| Crystal | Symmetry | System | Theory | Remark | Result |
|---|---|---|---|---|---|
| CdPbSSe | P3m1 | - | DFT-LDA | - | hole mass (harmonic mean over directions) 0.628 m_e |
| HfO6Sr2Zr | P4/mbm | - | DFT (PBE) | doubtful | hole mass (harmonic mean over directions) 2.501 m_e |
| O6PbSn5 | P4mm | - | rev-vdW-DF2 | - | hole mass (harmonic mean over directions) 1.818 m_e |
| IMgScSe2 | I-4m2 | - | PBEsol+SOC | - | hole mass (harmonic mean over directions) 1.148 m_e |
| Pb2BiNbO6 | Pmm2 | - | DFT (PBE) | doubtful | hole mass (harmonic mean over directions) 1.459 m_e |
| ordered Zr0.25Ti0.75O2 | P-4m2 | - | DFT (PBE) | doubtful | hole mass (harmonic mean over directions) 2.635 m_e |
| Sn2SSe3 | P-3m1 | +1% uniaxial strain along [1-100] | PBE+D3(BJ) | - | hole mass (harmonic mean over directions) 0.599 m_e; energy relative to the unstrained cell 0.704 meV/atom; uniaxial stress, positive in tension 0.923 GPa |
| C2SiTi | R3m | - | DFT-LDA | - | hole mass (harmonic mean over directions) 1.357 m_e |
| Ge2SSb2Te4 | R3m | - | vdW-DF-C09 | - | hole mass (harmonic mean over directions) 0.560 m_e |
| CdZnSSe | P3m1 | +3.6% uniaxial strain along [0001] | DFT (PBEsol) | - | hole mass (harmonic mean over directions) 0.198 m_e; energy relative to the unstrained cell 8.542 meV/atom; uniaxial stress, positive in tension 3.395 GPa |
| alpha-quartz silica | - | [11-20] axis strained uniaxially by -1% | DFT (PBEsol) | doubtful | hole mass (harmonic mean over directions) 3.284 m_e |
| yttrium orthoaluminate | Imma | (001) biaxial strain, ε = -2% | DFT (PBEsol) | - | hole mass (harmonic mean over directions) 0.952 m_e; energy relative to the unstrained cell 10.26 meV/atom; mean in-plane stress, positive in tension -8.285 GPa |
| In3AlP4 | P-43m | -2.4% biaxial strain in the (001) plane | WC | - | hole mass (harmonic mean over directions) 0.238 m_e; energy relative to the unstrained cell 9.240 meV/atom; mean in-plane stress, positive in tension -2.511 GPa |
| Al4CdO8Zn | F-43m | [110] axis strained uniaxially by +4.5% | DFT (PBE) | doubtful | hole mass (harmonic mean over directions) 0.885 m_e |
| HfO6Pb2Ti | R3m | - | DFT-LDA | - | hole mass (harmonic mean over directions) 0.592 m_e |
| Ti3N2O3 | Cmc21 | +1.6% biaxial strain in the (001) plane | AM05 | - | hole mass (harmonic mean over directions) 1.436 m_e |